Calculated properties

compound, space group, case, functional, remark, result, experiment
CuMn₂NbO₆, "R3, No. 146", -, HSE06 hybrid DFT, -, formation enthalpy -1.88 eV atom⁻¹, -
ScB₃N₄, "P-43m, No. 215", -, HSE06 hybrid DFT, -, calculated energy band gap 4.22 eV, -
AgInSeTe, "R3m, No. 160", "+2.4% equibiaxial strain in (0001), other strain components zero", WC, -, calculated energy band gap 0.00 eV, -
wurtz-kesterite Ag₂ZnSiS₄, -, +1.5% axial strain along [001] at fixed cross-section, PBEsol+D3, -, electron effective mass m* 0.20 m₀, -
15R-ZnS, -, -, M06-SX, -, calculated energy band gap 3.46 eV, ZnS (phase not stated): band gap 3.8 eV (n-type)
Hf₄Ta₄Ti₇Mn, "P-43m, No. 215", -, SevenNet-l3i5 (machine-learned potential), without LO-TO splitting, highest phonon wavenumber at q = 0 (without LO–TO splitting) 174 cm⁻¹, -
AgLi2IrH6, P-3m1, -, DFT-LDA, -, formation enthalpy -0.38 eV atom⁻¹, -
RuNi3Cu4, Cmm2, -, CHGNet 0.3.0 (machine-learned potential), -, atomic volume 11.8 Å3/atom, -
PdNi₅Te₆Se₂, "R3m, No. 160", biaxially strained by -1% in the (0001) plane, r2SCAN meta-GGA, -, atomic volume 21.0 Å3/atom, -
Ag₆Cu₂Zn, "Fmmm, No. 69", -, PET-OMat-S (machine-learned potential), -, bulk modulus K 97 GPa, -
YbNiIn₂, "Cmcm, No. 63", -, HSE06 hybrid DFT, doubtful: it includes the strain energy of another functional's geometry, formation enthalpy -0.42 eV atom⁻¹, -
CrNbF6, P4/mmm, spins ferromagnetic, r2SCAN meta-GGA, -, formation enthalpy -3.00 eV atom⁻¹, -